1. Hf2SrBaO6 (space group #225), -0.8% isotropic strain within the (110) plane: MACE-MPA-0 (machine-learned potential) energy relative to the unstrained cell 1.892 meV/atom, mean in-plane stress, positive in tension -2.644 GPa
2. Hf2ZrSi3N8 (space group P1), +2% biaxial strain in the (010) plane: GGA-PBE calculated smallest direct gap 2.699 eV
3. Co$_{2}$NiSi$_{6}$ (space group No. 164), -1.5% biaxial strain in the (0001) plane: GGA-PBEsol strain normal to the (0001) plane 0.887 %
4. SnGeSi4 (space group C2221): GGA-PBE (remark: doubtful: it includes the strain energy of another functional's geometry) energy relative to the Imm2 order -6.756 meV/atom